Calculated properties

With r2SCAN meta-GGA, we obtain for SrMg4Ge3 (space group P4/mmm, No. 123) an enthalpy of formation of -0.5 eV atom⁻¹. Calculations on Cd2ZnSTe2 (space group Imm2) with PET-MAD-S 1.6 (machine-learned potential) yield an enthalpy of formation of -0.6 eV atom⁻¹. With HSE06 hybrid DFT, we obtain for Mg6SeS5 (space group P-62m, No. 189) an enthalpy of formation of -1.5 eV atom⁻¹. With MACE-MPA-0 (machine-learned potential), we obtain for MgCdS2 (space group I41/amd, No. 141) an enthalpy of formation of -1.0 eV atom⁻¹.